At the r2SCAN+rVV10 level, K2Cd3Te4 [Ibam] shows a magnetization M of 0.0 Bohr magnetons per atom.

According to r2SCAN+rVV10, Cu2IO6 [P2/m] has a magnetization M of 0.0 Bohr magnetons per atom.

According to optB86b-vdW, YOCl [I4/mmm] has a magnetization M of 0.0 Bohr magnetons per atom.

According to r²SCAN, PdPt₂Cu [P4/mmm] has a magnetization M of 0.0 Bohr magnetons per atom.

According to r2SCAN+rVV10, Tl2PdBr5Cl [I4] has a magnetization M of 0.0 Bohr magnetons per atom.

At the r²SCAN level, RbLi(NO₃)₂ [P1] shows a magnetization M of 0.0 Bohr magnetons per atom.

At the r²SCAN level, Li2AgNbO4 [Cmcm] shows a magnetization M of 0.0 Bohr magnetons per atom.

According to r²SCAN, Sr₂YbRuO₆ [P2₁/c] has a magnetization M of 0.0 Bohr magnetons per atom.

At the HSE06+D3 level, rutile PtO2 [P42/mnm] shows a magnetization M of 0.0 Bohr magnetons per atom.

At the PBE level, K2Ca8Pb3Bi2 [I4/mmm] shows a magnetization M of 0.0 Bohr magnetons per atom.

According to PBE, AgLaMn2O6 [Imma] has a magnetization M of 0.0 Bohr magnetons per atom.

At the r²SCAN level, LaRhZn₂ [Pnma] shows a magnetization M of 0.0 Bohr magnetons per atom.

According to r2SCAN+U, Cs3NiO4 [I-42m] has a magnetization M of 0.0 Bohr magnetons per atom.

According to HSE06, HfCuPO [P4/nmm] has a magnetization M of 0.0 Bohr magnetons per atom.

According to r²SCAN, gallium monosulfide (GaS) [R3m] has a magnetization M of 0.0 Bohr magnetons per atom.

At the r²SCAN level, Y₂Pt₃Ge [P6₃/mmc] shows a magnetization M of 0.0 Bohr magnetons per atom.